First-principles data

1. monoclinic hafnia, magnesium–magnesium defect pair (Mg_Hf–Mg_Hf): PBE0 (remark: the host may rearrange around Mg_Hf–Mg_Hf(-1)) binding energy (positive if they attract) (Mg_Hf(-1) + Mg_Hf(0) → Mg_Hf–Mg_Hf(-1)) 1.17 eV